Task: estimate the DFT (PBEsol) result for interstitial O at the (11-21)[1-100] symmetric tilt grain boundary in hcp Ti (GB doped with 1 O per 0.25 nm², tension along z (GB normal) at 0 K, εxx = εyy = 0, 36-site bicrystal, min. width 5.1 Å, inter-GB distance 13 Å, εzz referred to the undoped bicrystal length, σzz > 0 for tension) (remark: a lower structure of the boundary may exist; the cell's two boundaries interact; the boundary hardly binds this guest, so it's unlikely to reach this coverage).
Answer: normal stress at 18% elongation 17.0 GPa, normal stress at 21% elongation 18.2 GPa, normal stress at 24% elongation 18.3 GPa, normal stress at 24.75% elongation 17.5 GPa and normal stress at 27% elongation 18.1 GPa

Q: What does r²SCAN+rVV10 give for the reaction O-H* + InMe3 → O-InMe2* + CH4 (first ligand exchange) on β-Si3N4(0001) with 6.0 OH and 6.0 NH per nm² (1.50 nm² cell)?
A: The TS bond length of the new H-C bond is 1.51 Å, the TS bond length of the new In-O bond is 2.38 Å, the TS bond length of the scissile O-H bond is 1.15 Å, the TS bond length of the scissile In-C bond is 2.37 Å and the lower limit on νi of the TS imaginary mode is 893 cm-1.